Formula  Symmetry  Case  Method  Remark  Result  experiment
AgTe$_3$I  Pmna  S$_\text{Te}$ (3-fold site), 1 in 24  DFT-r2SCAN  -  substitution energy 0.1 eV  -
stannite-type Cu$_2$CdSnTe$_4$  -  Pd$_\text{Cd}$, 1 in 4  DFT-HSE06  -  calculated maximum gap around the Fermi energy 0.345 eV; calculated electronic gap between occupied and empty levels 0.000 eV  -
kotulskite (PdTe)  -  (11$\bar{2}$0)-oriented surface, 10.4 Å film  r2SCAN+rVV10  doubtful: it includes the strain energy of another functional's geometry  γ$_{surf}$ 0.7 J m⁻²  -
BaSrSi  F-43m  (110) surface, 10.9 Å film  MS-B86bl  doubtful: it includes the strain energy of another functional's geometry  γ$_{surf}$ 0.5 J m⁻²  -
Ge$_6$SiC (11$\bar{2}$0)  R3m  7.6 Å film  DFT-PBEsol  -  valence band maximum below the vacuum level 4.7 eV  -
TiMo$_2$ (0001)  P$\bar{3}$m1  8.3 Å film  DFT-r2SCAN  -  density of states N(E) averaged over approximately E$_F$ ± 0.2 eV 1.018 states/eV per atom  -
CoSb2F12  P-1  sheet, 1 layer  GAM  doubtful: it includes the strain energy of another functional's geometry  formation energy -2.3 eV/atom  -
Sc$_2$SiSe (11$\bar{2}$0)  R$\bar{3}$m  11.3 Å film  DFT-HSE06  -  density of states N(E) averaged over approximately E$_F$ ± 0.2 eV 0.181 states/eV per atom  -
YH$_2$Cl (11$\bar{2}$0)  P6/mmm  15.2 Å film  SCAN  -  valence band maximum below the vacuum level 4.8 eV  -
SrYCuSe3  Cmcm  Pb substituting for Cu, 1 in 6  DFT-HSE06  -  calculated maximum gap around the Fermi energy 1.528 eV; calculated electronic gap between occupied and empty levels 0.000 eV  -
P2S3  Pmn21  sheet, 4 layers  HSE12s  -  EA 3.3 eV  -
Ruddlesden-Popper Ba$_2$SnO$_4$  I4/mmm  Na$_\text{Ba}$, 1 in 10  DFT-r2SCAN  -  net spin magnetisation per cell 1 μ_B; highest spin magnetic moment among all atomic sites 0.121 μ_B  -
CoPbO6At  P312  neutral H interstitial, 27-atom cell  DFT (LDA)  doubtful: the moment doesn't fit the electron count, so bands are partly filled on this k-mesh  net spin magnetisation per cell 0.852 μ_B; highest spin magnetic moment among all atomic sites 0.449 μ_B  -
Ta$_3$Nb$_2$N$_5$  P$\bar{6}$m2  V$_\text{Nb}$[0], 40-atom cell, from the pure elements  PET-OMat-S (machine-learned potential)  -  formation enthalpy 2.9 eV  -
Ca$_2$MgAg$_3$ (10$\bar{1}$0)  P$\bar{3}$m1  13.0 Å film  DFT-HSE06  -  calculated band-gap energy 0.0 eV  -
La$_4$GeAsS$_2$  P2/m  Ge$_\text{As}$[0], 32-atom cell  DFT-HSE06  -  density of states N(E) averaged over approximately E$_F$ ± 0.4 eV 0.202 states/eV per atom  -
D022 MoNi3  I4/mmm  (100) surface, 3.5 Å film  HISS  -  work function φ 4.9 eV  -
Ti2Ni  Fd-3m  Mo substituting for Ti (6-fold site), 1 in 16  DFT-r2SCAN  -  cell length a 11.22 Å; average bond length at the dopant site (6 nearest neighbors) 2.518 Å; change in cell volume per atom -0.530 %  -
B1 MgSe  -  -  DFT-HSE06  -  cell length a 5.466 Å  a = 5.462 Å (rock salt)
Ir$_4$Co (110)  I4/m  8.4 Å film  PBEsol+SOC  -  γ$_{surf}$ 3.4 J m⁻²  -
O3-NaCoO$_2$ (11$\bar{2}$0)  R$\bar{3}$m  5.8 Å film  DFT-PBEsol  -  highest spin magnetic moment among all atomic sites 1.495 μ_B  -
Sr$_2$AuAl$_7$  P4mm  Au$_\text{i}$[0], 40-atom cell, from the pure elements  DFT-r2SCAN  -  formation enthalpy 1.1 eV  -
Zr$_6$NO  P$\bar{3}$1c  V$_\text{Zr}$[0], 32-atom cell  DFT-PBEsol  -  density of states N(E) averaged over approximately E$_F$ ± 0.4 eV 0.799 states/eV per atom  -
BaPtIn3  P4/nmm  -  DFT-PBEsol  -  calculated band-gap energy 0.0 eV  -
ScPdGa  -  (001) thin film, about 8 Å thick, with In for the outermost Ga  optPBE-vdW  -  density of states N(E) averaged over approximately E$_F$ ± 0.2 eV 0.904 states/eV per atom  -
C54 TiSi2  Fddd  Pb substituting for Si, 1 in 24  vdW-DF2  -  density of states N(E) averaged over approximately E$_F$ ± 0.4 eV 0.391 states/eV per atom  -
ZrSn$_4$S$_6$Se$_4$  P3m1  N$_\text{S}$ (site 4 of 6), 1 in 18  r2SCAN+D3(BJ)  doubtful  substitution energy 3.1 eV  -
fluorite UO$_2$  -  Cl$_\text{O}$, 1 in 16  DFT-HSE06  -  net spin magnetisation per cell 17 μ_B; highest spin magnetic moment among all atomic sites 1.740 μ_B  -
rhombohedral RbLaTl2Br6  R3  -  DFT-PBEsol  -  single-crystal elastic constant C13 10.87 GPa; single-crystal elastic constant C33 12.51 GPa; single-crystal elastic constant C44 4.07 GPa; ν$_H$ 0.397  -
Ti$_6$AlAs$_2$  P$\bar{6}$2m  -  DFT-r2SCAN  -  density of states N(E) averaged over approximately E$_F$ ± 0.4 eV 0.539 states/eV per atom  -
PtS  P4$_2$/m  -  DFT (LDA)  -  calculated electronic gap between occupied and empty levels 0.164 eV  -
TiRu$_2$NiAlSi  I4mm  -  PET-OMat-S (machine-learned potential)  -  V/N 13 Å³ per atom  -